First-principles data

1. orthorhombic AuCrMoO6Ti (Pmn2_1): r²SCAN+U (remark: the magnetic order is undecided) net magnetic moment μ 0.40 μB/atom
2. tetragonal F2SeZr (P4/nmm): r²SCAN+rVV10 net magnetic moment μ 0.00 μB/atom
3. cubic GeOsTaTc (F-43m): r²SCAN+rVV10 net magnetic moment μ 0.00 μB/atom
4. orthorhombic Co2N3NbSr (Cmmm): r2SCAN meta-GGA (remark: the magnetic order is undecided) net magnetic moment μ 0.53 μB/atom
5. trigonal CCuTa4 (P-3m1): r2SCAN meta-GGA net magnetic moment μ 0.00 μB/atom
6. tetragonal Co2InTh2 (P4/mbm): r2SCAN meta-GGA net magnetic moment μ 0.00 μB/atom
7. PrY3H6 (R-3m): r²SCANh (remark: 4f moments left out; the magnetic order is undecided) net magnetic moment μ 0.04 μB/atom
8. monoclinic InLaSe3 (P2_1/m): r²SCAN+rVV10 net magnetic moment μ 0.00 μB/atom